First-principles data

r2SCAN gives YWO4 in I4_1/a (remark: doubtful: the average over energy may be far from the value at the Fermi level itself, and can even change the other way) a mean density of states in a window of roughly ±0.4 eV centred on E_F of 0.489 states/eV per atom. PBEsol predicts that Sr6Al2O in Fm-3m has a compression modulus of 29 GPa. rev-vdW-DF2 gives MgSc2SnO6 in P-3m1 an optical transition energy (median) of 7.246 eV. PET-OMat-S (machine-learned potential) gives Sc4AsP3S8Se8 in C2 a formation energy of -0.7 eV/atom. MACE-MPA-0 (machine-learned potential) predicts that Ba2MnSe4 in Fmmm (remark: not the ground state) has a formation energy of -1.3 eV/atom. LDA predicts that SrAuSi2 in Cmcm has a mean density of states in a window of roughly ±0.2 eV centred on E_F of 0.374 states/eV per atom. PBEsol gives 4H-GeC (-4.5% axial strain along [0001] at fixed cross-section) a conduction-band effective mass of 0.34 m_e. MS1 predicts that NbCoCu4 in F-43m (remark: doubtful: a missing or small moment may come from starting with too little spin, or none) has a formation energy of 0.1 eV/atom. PBEsol predicts that Ga5NPAs3 in P1 (P1 chemical order, 45% hetero-pairs) (remark: doubtful: it relaxed to a cell whose proportions differ from the given one's by over 8%) has a calculated energy band gap of 0.0 eV. rMS-RPBEl gives In3GaPAs3 in P3m1 (-1.5% biaxial strain in the (0001) plane) a calculated energy band gap of 0.0 eV. HSE12s predicts that TlPbSbBr6 in P312 has a conduction-band effective mass of 0.49 m_e. PBEsol gives Pb4CdS4Te in I4/m (uniaxially strained by -0.5% along [100]) a ΔE vs. the undeformed cell of 0.175 meV/atom and a tension-positive uniaxial stress of -0.386 GPa. HSE06+D3 gives beta-oxygen (O) (remark: doubtful: the pseudopotential, basis or grid may have caused an error) a volume per atom of 19 A^3/atom. r2SCAN predicts that Y3PdIn5 in P-62m (uniaxially strained by +1.5% along [1-100]) has a volume per atom of 24 A^3/atom. PBEsol+DMFT gives Au4Ni2Li3 in C2/m a maximum dynamically screened moment of a d shell in the paramagnetic state of 0.308 μB, a maximum short-time (τ = 0) d-shell moment of 0.989 μB and a quasiparticle mass enhancement of 1.883. r2SCAN gives KFeO6I in P312 (at 5 GPa) a magnetization M of 0.2 Bohr magnetons per atom.